Task: estimate the DD-PBE0 result for self-trapped holes (peroxide, charge state +2) in amorphous In-Ga-O (In:Ga = 3:1) (Fermi level at the conduction band minimum, against the perfect film) (remark: a learned potential made the glass; not checked against measurements, and a related check on crystals missed).
Answer: standard deviation over sites at the top of the valence band of the formation energy (charge +2) 0.25 eV